Simulation summary

formula & case & theory & remark & result \\
\hline
GaN & pair made of substitutional Fe on the Ga site and substitutional Sc on the Ga site, charge 0, spin 5/2, about C1 symmetry, nucleus: Ga with 4 N at 1.94 to 1.96 Å, 3.2 Å from the atom with the most spin & HSE06 & - & quadrupole coupling eQVzz/h of ⁶⁹Ga -5.04 MHz; field-gradient asymmetry η 0.87; net spin on the atom (in its Voronoi cell) 0.010 electrons; net s spin on the atom (in its PAW sphere) 0.002 electrons; net p spin on the atom (in its PAW sphere) 0.006 electrons; net d spin on the atom (in its PAW sphere) 0.004 electrons \\
beta-Ga$_2$O$_3$ & pair made of substitutional Ti on the Ga site and substitutional Zn on the Ga site, charge +1, spin 1/2, on the Ga site with 4 O at a mean 1.84 Å and the Ga site with 6 O at a mean 2.00 Å, about C1 symmetry, nucleus: Ga with 6 O at 1.93 to 2.07 Å, 2.04 Å from the atom with the most spin & r²SCAN on HSE06 geometries & the sign means little, as η is near 1 & quadrupole coupling eQVzz/h of ⁶⁹Ga 10.1 MHz \\